- a-Al$_2$O$_3$-SiO$_2$ (38.9 mol% Al$_2$O$_3$, balance SiO$_2$): a learned potential density (d) 2.541 g/cm3, number density n 75.70 atoms/nm³, average cation coordination number 4.183
- amorphous Co$_{72}$Ta$_{11}$Fe$_{10}$Zr$_7$ alloy: r2SCAN (remark: a learned potential made the glass) mass per unit volume 9.871 g/cm3, average CN 12.5, bond length (mean) 2.615 angstrom, energy of formation from the elements 0.0220 eV atom⁻¹
- a-Ge$_{0.4}$S$_{0.6}$: a learned potential density (d) 3.067 g/cm3, number density n 38.25 atoms/nm³, mean coordination number (MCN) 2.741
- amorphous Co$_{85}$B$_{15}$ alloy: r2SCAN (remark: a learned potential made the glass) mass per unit volume 8.528 g/cm3, average CN 12.3, bond length (mean) 2.431 angstrom, energy of formation from the elements 0.0629 eV atom⁻¹
- a-Te$_{67}$Si$_{17}$Ge$_{16}$: r2SCAN+rVV10 (remark: a learned potential made the glass) mass per unit volume 4.822 g/cm3, modulus of elasticity 17.2 GPa, average CN 2.66, bond length (mean) 2.599 angstrom, energy of formation from the elements 0.0347 eV atom⁻¹
- a-As$_{40}$Te$_{33}$Se$_{27}$: r2SCAN+rVV10 (remark: a learned potential made the glass) mass per unit volume 4.987 g/cm3, modulus of elasticity 17.0 GPa, average CN 2.42, bond length (mean) 2.554 angstrom, energy of formation from the elements 0.0504 eV atom⁻¹
- a-Te$_{81}$Ge$_{19}$: r2SCAN+rVV10 (remark: a learned potential made the glass) mass per unit volume 5.497 g/cm3, modulus of elasticity 18.5 GPa, average CN 2.52, bond length (mean) 2.728 angstrom, energy of formation from the elements 0.0871 eV atom⁻¹
- a-Nb$_2$O$_5$-HfO$_2$-La$_2$O$_3$-Al$_2$O$_3$ (37.4 mol% HfO$_2$, 15.4 mol% La$_2$O$_3$ and 6.5 mol% Al$_2$O$_3$, balance Nb$_2$O$_5$): r2SCAN+rVV10 (remark: a learned potential made the glass) mass per unit volume 5.808 g/cm3, modulus of elasticity 91.7 GPa, average cation coordination number 6.11, bond length (mean) 2.130 angstrom, energy of formation from the elements -3.26 eV atom⁻¹
- amorphous Ta$_{52}$Au$_{48}$ alloy: r2SCAN (remark: a learned potential made the glass) mass per unit volume 17.12 g/cm3, average CN 12.1, bond length (mean) 2.931 angstrom, energy of formation from the elements 0.0528 eV atom⁻¹
- a-Te$_{52}$Ge$_{28}$Sb$_{20}$: r2SCAN+rVV10 (remark: a learned potential made the glass) mass per unit volume 5.691 g/cm3, modulus of elasticity 24.4 GPa, average CN 2.91, bond length (mean) 2.796 angstrom, energy of formation from the elements 0.0477 eV atom⁻¹
- a-Al$_2$O$_3$-SiO$_2$-MgO (32.6 mol% MgO and 25.4 mol% Al$_2$O$_3$, balance SiO$_2$): a learned potential density (d) 2.658 g/cm3, number density n 79.24 atoms/nm³, average cation coordination number 4.326
- a-SiO$_{1.5}$N$_{0.33}$: r2SCAN+rVV10 (remark: a learned potential made the glass) mass per unit volume 2.419 g/cm3, modulus of elasticity 97.5 GPa, average cation coordination number 3.98, bond length (mean) 1.648 angstrom, energy of formation from the elements -2.54 eV atom⁻¹
- a-S$_{56}$Ge$_{29}$Ga$_{15}$: a learned potential density (d) 3.387 g/cm3, number density n 41.23 atoms/nm³, mean coordination number (MCN) 2.958
- a-Ge$_{37}$Se$_{30}$As$_{22}$S$_{11}$: r2SCAN+rVV10 (remark: a learned potential made the glass) mass per unit volume 4.429 g/cm3, modulus of elasticity 27.9 GPa, average CN 2.95, bond length (mean) 2.426 angstrom, energy of formation from the elements -0.0888 eV atom⁻¹
- amorphous Si72Zr22Mg6 oxynitride with 36% N: r2SCAN+rVV10 (remark: a learned potential made the glass) mass per unit volume 3.336 g/cm3, modulus of elasticity 124 GPa, average cation coordination number 4.42, bond length (mean) 1.833 angstrom, energy of formation from the elements -2.35 eV atom⁻¹
- a-ZnO-In$_2$O$_3$-SnO$_2$-Al$_2$O$_3$ (16.8 mol% In$_2$O$_3$, 13.2 mol% SnO$_2$ and 3 mol% Al$_2$O$_3$, balance ZnO): r2SCAN+rVV10 (remark: a learned potential made the glass) mass per unit volume 6.049 g/cm3, modulus of elasticity 102 GPa, average cation coordination number 4.81, bond length (mean) 2.045 angstrom, energy of formation from the elements -1.74 eV atom⁻¹
- amorphous Zn64Ge30Sn6 oxide: r2SCAN+rVV10 (remark: a learned potential made the glass) mass per unit volume 5.294 g/cm3, modulus of elasticity 88.9 GPa, average cation coordination number 4.43, bond length (mean) 1.938 angstrom, energy of formation from the elements -1.66 eV atom⁻¹
- a-In$_2$O$_3$-GeO$_2$-WO$_3$ (35.6 mol% GeO$_2$ and 27.4 mol% WO$_3$, balance In$_2$O$_3$): r2SCAN+rVV10 (remark: a learned potential made the glass) mass per unit volume 6.271 g/cm3, modulus of elasticity 84.3 GPa, average cation coordination number 5.30, bond length (mean) 2.012 angstrom, energy of formation from the elements -1.90 eV atom⁻¹
- amorphous Zr50Ti33Bi17 oxide: r2SCAN+rVV10 (remark: a learned potential made the glass) mass per unit volume 5.758 g/cm3, modulus of elasticity 112 GPa, average cation coordination number 6.17, bond length (mean) 2.113 angstrom, energy of formation from the elements -3.20 eV atom⁻¹
- amorphous As48Ge20Te17S15: r2SCAN+rVV10 (remark: a learned potential made the glass) mass per unit volume 4.660 g/cm3, modulus of elasticity 27.8 GPa, average CN 2.90, bond length (mean) 2.483 angstrom, energy of formation from the elements 0.0249 eV atom⁻¹
- a-Al$_2$O$_3$-SiO$_2$-TiO$_2$ (33.8 mol% SiO$_2$ and 12.3 mol% TiO$_2$, balance Al$_2$O$_3$): r2SCAN+rVV10 (remark: a learned potential made the glass) mass per unit volume 3.059 g/cm3, modulus of elasticity 127 GPa, average cation coordination number 4.54, bond length (mean) 1.789 angstrom, energy of formation from the elements -3.15 eV atom⁻¹
- amorphous W$_{61}$Ir$_{34}$Zr$_5$ alloy: r2SCAN (remark: a learned potential made the glass) mass per unit volume 18.74 g/cm3, average CN 12.4, bond length (mean) 2.843 angstrom, energy of formation from the elements 0.0634 eV atom⁻¹
- a-HfO$_2$-Lu$_2$O$_3$ (28.2 mol% Lu$_2$O$_3$, balance HfO$_2$): r2SCAN+rVV10 (remark: a learned potential made the glass) mass per unit volume 9.491 g/cm3, modulus of elasticity 152 GPa, average cation coordination number 6.27, bond length (mean) 2.165 angstrom, energy of formation from the elements -3.77 eV atom⁻¹
- amorphous Al$_2$O$_3$-doped SiO$_2$ (19.8 mol% Al$_2$O$_3$): r2SCAN+rVV10 (remark: a learned potential made the glass) mass per unit volume 2.305 g/cm3, modulus of elasticity 81.2 GPa, average cation coordination number 4.04, bond length (mean) 1.667 angstrom, energy of formation from the elements -3.00 eV atom⁻¹